DFT results

P_S (site 1 of 4) in Cd3Zn3S4Se2 (P3m1) (1-in-12 replacement) was studied in PET-OMat-S (machine-learned potential), where its substitution energy E_sub equals 1.99 eV. Within DFT (PBEsol), Vac_W^{×} in a sheet of ordered Mo0.5W0.5S2 (36-atom supercell) is found to have a distance between the outermost atomic planes of 3.138 Å, an average outward breathing displacement of the defect's nearest neighbours of 0.035 Å and a max. displacement of host atoms of 0.051 Å. Within r2SCAN meta-GGA, the (010) surface of BiSb3Se3Te3 (Cm) (8.3 Å film) (remark: doubtful: it includes the strain energy of another functional's geometry) is found to have an E_surf of 0.21 J/m². Si3Ge2Sn (P3m1) was studied in r2SCAN meta-GGA (remark: doubtful: the gap is so narrow that the bands may be inverted), where its harmonic mean of the directional hole effective masses equals 0.113 m_e. Within DFT (PBE), MgZn3Se4 (Pm-3m) (remark: doubtful) is found to have a density of states within about 0.4 eV of the Fermi energy of 0.189 states/eV per atom. The (0001) surface of CaMg2Sb2 (P-3m1) (7.5 Å film) was studied in DFT (PBEsol), where its E_surf equals 0.59 J/m². ordered Cd0.5Hg0.5Se0.5Te0.5 (P3m1) was studied in PET-OMat-S (machine-learned potential), where its V/N equals 33.6 A^3/atom. Within r2SCAN meta-GGA, the Ga2AlAs3(010) surface (Imm2) (18.1-Å-thick slab) is found to have a mean NN distance of 2.442 Å, a film thickness measured between the outermost atomic centers of 16.48 Å and a smallest interatomic separation of 2.420 Å. the rocksalt CsBr(001) surface (Fm-3m) (14.4-Å-thick slab) was studied in r2SCAN meta-GGA, where its calculated min. direct gap equals 4.959 eV. In experiments on bulk CsBr (Pm-3m), the band gap is 7.18 eV. Within PET-OMat-S (machine-learned potential), the (100) surface of B3Sb2As (Imm2) (5.4 Å film) is found to have an E_surf of 1.24 J/m². Within AM05, the Ta2WSi6(001) surface (C222) (19.6-Å-thick slab) is found to have a density of states within about 0.2 eV of the Fermi energy of 0.494 states/eV per atom. Sr2WCrO6 (P4/mmm) was studied in DFT-LDA, where its density of states within about 0.4 eV of the Fermi energy equals 0.297 states/eV per atom, its spin polarization near EF equals 23.67 % and its largest atomic spin magnetic moment equals 2.186 μB. Bi2Te2Se (R-3m) was studied in PET-MAD-S 1.6+D3(BJ) (machine-learned potential), where its V/N equals 32.6 A^3/atom. Within optB88-vdW, the TiNbO4(100) surface (Cmmm) (6.7-Å-thick slab) (remark: doubtful: the average over energy may be far from the value at the Fermi level itself, and can even change the other way) is found to have a density of states within about 0.2 eV of the Fermi energy of 0.491 states/eV per atom. the In6As3SbP2(10-10) surface (P31m) (6.4-Å-thick slab) was studied in AM05 (remark: doubtful: it includes the strain energy of another functional's geometry), where its E_surf equals 0.51 J/m². Within DFT (PBEsol), HfGeSi4N8 (Pm) (remark: doubtful: the cell and its end members may not have kept one structure) is found to have a mixing energy relative to GeSi2N4 and HfSi2N4 in the Pm structure of 21.05 meV atom⁻¹. Within PBE+D3(BJ), Hg_Se^{×} in ordered HgS0.5Se0.5 (P3m1) (referenced to the elemental phases, 36 atoms per supercell, biaxial ε∥ = -3% in (0001)) (remark: doubtful: it includes the strain energy of another functional's geometry) is found to have a defect formation enthalpy ΔHf of 1.58 eV. Within DFT (PBEsol), ordered Sc0.5In0.5N (P4/mmm) is found to have a θD from elastic constants of 621.3 K. Ge_Ga in ordered In0.5Ga0.25Al0.25Sb (P1) (1-in-4 replacement) was studied in r2SCAN meta-GGA (remark: doubtful), where its substitution energy E_sub equals 1.21 eV. Within PBE+D3, α-quartz BeF2 (P3121) is found to have a calculated bandgap energy of 8.64 eV. Within HSEsol, the ordered In0.5Al0.5As(11-20) surface (P3m1) (10.4-Å-thick slab) is found to have a calculated min. direct gap of 1.883 eV. Within RPBE, a thin film exposing the (111) face of SrH2 (thickness ≈ 10 Å, Cl substituted for the outermost H) is found to have an EA of 4.06 eV. P_Si (site 3 of 5) in Sn2Ge5Si5 (Pm) (1-in-10 replacement) was studied in RPBE (remark: doubtful: it includes the strain energy of another functional's geometry), where its substitution energy E_sub equals -0.02 eV. Within DFT (PBEsol), the NaBiS2(11-20) surface (R-3m) (4.0-Å-thick slab) is found to have a mean NN distance of 2.569 Å, a film thickness measured between the outermost atomic centers of 1.659 Å and a smallest interatomic separation of 2.517 Å. Within HSEsol, a two-dimensional (2D) nanosheet of ordered Al0.5Ga0.5Te0.5Se0.5 (remark: doubtful) is found to have an EA of 3.46 eV. NbAl5 (P6_322) was studied in r2SCAN meta-GGA (remark: doubtful), where its density of states within about 0.4 eV of the Fermi energy equals 0.471 states/eV per atom. Within DFT (PBEsol), the LaB6(111) surface (Pm-3m) (7.2-Å-thick slab) is found to have an E_surf of 1.83 J/m². ilmenite-type LiTaO3 was studied in DFT (PBEsol), where its maximum zone-centre vibrational frequency of the computational cell equals 776.5 cm^-1. Within DFT-LDA, ordered Hf0.25Zr0.75Si (Pm) is found to have a cell length a of 6.880 Å, a length of lattice vector b of 3.751 Å, a c-axis lattice parameter of 10.46 Å, a density of 6.943 g/cm3, a mean NN distance of 2.571 Å and a conventional unit-cell parameter β of 90.00 deg. ordered In0.5Ga0.25Al0.25P (Cm) was studied in GFN1-xTB (tight binding), where its bulk modulus B0 equals 71 GPa. NaBiZr2O6 (C2/m) was studied in DFT (PBE), where its V/N equals 17.2 A^3/atom. ordered Zr0.5Ti0.5Ge (Amm2) was studied in r2SCAN meta-GGA, where its density of states within about 0.2 eV of the Fermi energy equals 0.377 states/eV per atom and its average vF equals 4.108 10⁵ m/s.